* HfMo3Se2Te6 in P3m1, no. 156, Sb dopant on a Te site (site 6 of 6), 1 out of 24: PET-OMat-S (machine-learned potential) (remark: doubtful: it includes the strain energy of another functional's geometry) substitution energy 0.87 eV
* Pb5SnS3Se3 in Pmm2, Cl substituting for S (site 1 of 3), 1 in 12: r²SCAN (remark: doubtful) substitution energy -0.45 eV
* Cu2ZnGeTe4 in I-42m, As substituting for Cu, 1 in 8: GGA-PBEsol (remark: doubtful) substitution energy 1.94 eV
* MgNi2 in Fd-3m, no. 227, Ag dopant on a Ni site, 1 out of 16: SevenNet-l3i5 (machine-learned potential) substitution energy 0.74 eV
* Pt2Al3 in P-3m1, no. 164, Na dopant on an Al site (6-fold site), 1 out of 18: HSE substitution energy 2.49 eV
* pyrochlore Lu2Ge2O7 in Fd-3m, Ga substituting for Ge, 1 in 8: r²SCAN substitution energy 1.74 eV
* NbMo3S3Se5 in Cm, Bi substituting for S (next to 2 Mo and 1 Nb), 1 in 6: HSE06+D3(BJ) substitution energy 2.17 eV
* YSc4In3N8 in C2/m, no. 12, P dopant on a N site (next to 2 In, 2 Sc and 2 Y), 1 out of 16: r²SCAN+D3(BJ) substitution energy 3.08 eV
* Pb3SnS4 in Pmn21, no. 31, N dopant on a S site (site 2 of 3), 1 out of 16: HSE (remark: doubtful: it includes the strain energy of another functional's geometry) substitution energy 3.42 eV
* Ti2GaN in P63/mmc, Hg substituting for Ga, 1 in 8: LDA (remark: doubtful: it includes the strain energy of another functional's geometry) substitution energy 0.75 eV
* monoclinic As2Se3, Bi dopant on a Se site (site 2 of 3), 1 out of 24: r²SCAN+rVV10 (remark: doubtful: it includes the strain energy of another functional's geometry) substitution energy 1.14 eV
* Ti2NbSn in P42/mmc, no. 131, Ge dopant on a Sn site, 1 out of 8: GGA-PBEsol substitution energy -0.46 eV
* Ge2Si3C3 in Pm, no. 6, B dopant on a Ge site (site 2 of 2), 1 out of 8: PET-OMAD-S (machine-learned potential) substitution energy -0.19 eV
* Mg3NbCo8 in P3m1, no. 156, Cd dopant on a Mg site (next to 12 Co, 3 Mg and 1 Nb), 1 out of 9: r²SCAN+rVV10 (remark: doubtful: it includes the strain energy of another functional's geometry) substitution energy 0.30 eV
* Y2VO5 in C2/c, N substituting for O (site 2 of 5), 1 in 20: GGA-PBEsol substitution energy 2.29 eV
* gray tin (Sn), Ru at a substitutional site, 1 out of 32: OFR2 (remark: doubtful: it includes the strain energy of another functional's geometry) substitution energy 1.97 eV